Crystal  System  Functional  Remark  EA [eV]
WMoO6  nanosheet  PBEsol+U  doubtful  6.73
In2SeS  nanosheet, biaxial strain ε∥ = +1.2%  BLYP  doubtful  5.05
WMoS2Se2  sheet  DFT (PBEsol)  doubtful  3.77
WMoSe3Te  nanosheet  DFT (r2SCAN)  doubtful  4.02
molybdenum diselenide  nanosheet  SCAN  -  3.96
SnSb2Se2Te2  nanosheet, uniaxial strain of +1.6% parallel to the shortest primitive vector  DFT (LDA)  doubtful  4.76
HfZrSn2S8  nanosheet  DFT (LDA)  -  5.61
SnGeHf2O6  nanosheet, biaxial strain ε∥ = +0.5%  SCAN  doubtful  2.69
PbO  sheet  hybrid DFT (HSE06)  -  1.74
Hf3Se5Te  nanosheet, uniaxial strain of -0.8% parallel to the shortest primitive vector  DFT (LDA)  -  5.19
tungsten ditelluride  nanosheet, in-plane uniaxial ε = +1.6%, ⊥ shortest lattice translation, other dimensions kept constant  DFT (r2SCAN)  -  3.59
ZrTi2SnS8  nanosheet, biaxial strain ε∥ = +1%  PBEsol+SOC  -  5.86
Pd2TeSeS2  nanosheet, biaxial strain ε∥ = -1%  DFT (PBE)  doubtful  3.90
MoSSe  sheet, +0.5% uniaxial strain in its plane, at right angles to a shortest lattice vector  DFT (PBEsol)  doubtful  4.40
WSeTe  nanosheet  DFT (PBE)  doubtful  3.93
Al2SeS  nanosheet, biaxial strain ε∥ = -0.75%  DFT (PBEsol)  doubtful  4.11